At the SCAN+rVV10 level, In$_5$GaP$_6$ in P$\bar{4}$m2 (remark: doubtful: the cell isn't fully relaxed) shows a calculated bandgap energy of 1.06 eV.
At the DFT (PBEsol) level, Ti2CoIr2CuGa2 in P-4m2 shows a calculated bandgap energy of 0.00 eV.
At the r2SCAN+D3(BJ)-ATM+SOC level, LaLu$_3$N$_2$Se$_2$F$_2$ in Cm ((010) biaxial strain, ε$_∥$ = +1%, ε$_⊥$ = 0) shows a calculated bandgap energy of 1.89 eV.
At the HSE06 hybrid DFT level, Sr$_6$ZrO$_8$ in Fm$\bar{3}$m (4 GPa) shows a calculated bandgap energy of 5.43 eV.
At the DFT-LDA level, Ag$_2$LaAs$_2$ in P$\bar{3}$m1 (in the unit cell of Mg$_2$LaAs$_2$) shows a calculated bandgap energy of 0.00 eV.
At the DD-RSH-CAM level, K$_5$RbOTe$_2$ in I4mm shows a calculated bandgap energy of 2.95 eV.
According to GW (G₀W₀@r2SCAN), orthorhombic barium silicide in Pnma (-0.8% (010) biaxial strain) has a calculated bandgap energy of 1.39 eV. As measured, unstrained BaSi2 (orthorhombic, BaSi2 type, Pnma) has a band gap of 1.3 eV (300 K, indirect; one of two listed values).
At the GLLB-SC level, ordered Ga$_{0.25}$Al$_{0.75}$P$_{0.5}$As$_{0.5}$ in Pmm2 (6 GPa) shows a calculated bandgap energy of 2.31 eV.
According to GLLB-SC, Ba2TlTaO6 in Fm-3m (+1.6% uniaxial strain along [001], other dimensions held) has a calculated bandgap energy of 4.05 eV.
At the HSE06+D3 level, ordered BCl$_{1.5}$I$_{1.5}$ in Pm (4.5 GPa) shows a calculated bandgap energy of 3.42 eV.
According to optB88-vdW, Ti$_4$Co$_7$Ni in P2/m (20 GPa) has a calculated bandgap energy of 0.00 eV.
According to HSE06 hybrid DFT, MgCd3STe3 in R3m has a calculated bandgap energy of 1.35 eV.
According to r2SCAN meta-GGA, alpha-strontium metasilicate (+0.8% (100) biaxial strain) has a calculated bandgap energy of 5.28 eV.
According to HSE06 hybrid DFT, RbFeSe$_2$ in C2/c (+0.8% (010) biaxial strain) has a calculated bandgap energy of 2.15 eV.
At the HSE06 hybrid DFT level, Mg$_5$ZnTe$_6$ in P$\bar{3}$1m (-1% [0001] uniaxial strain) shows a calculated bandgap energy of 0.45 eV.
At the SOGGA11 level, HfAg$_5$ in P$\bar{6}$2m shows a calculated bandgap energy of 0.00 eV.